Calculated properties

Crystal, Symmetry, Case, Functional, Remark, Result
ordered HgIn0.5Al0.5Br2, Cm, -, r2SCAN meta-GGA, -, hole mass (harmonic mean over directions) 0.306 m_e; shear modulus (Hill average) 3.78 GPa; Young's modulus (Hill average) 9.97 GPa; Poisson's ratio (Hill average) 0.320; longitudinal speed of sound in a polycrystal 1.661 km/s
LaNiO2, P4/mmm, -, DFT (PBEsol), without LO-TO splitting, highest zone-center phonon 548 cm⁻¹
AgCsO4Os, I-4, -, r²SCAN+D3(BJ), doubtful, mean electronic relative permittivity 3.602; long-wavelength refractive index (mean over directions) 1.898
GePtZr, F-43m, -, DD-r²SCANH, -, calculated smallest direct gap 2.427 eV
C2GaHf4Se, P-6m2, -, HISS+SOC, -, calculated band gap 0.0 eV
TiNbMoSi, P4mm, -, r²SCAN+rVV10, -, volume 16 Å³ per atom
ordered LaPdZn0.5Hg0.5Ga2, C222, -, r2SCAN meta-GGA, -, mean distance from Hg to its 4 nearest neighbours 2.669 Å
MgHgS2, R-3m, -0.5% biaxial strain in the (0001) plane, r2SCAN meta-GGA, -, strain normal to the (0001) plane 0.148 %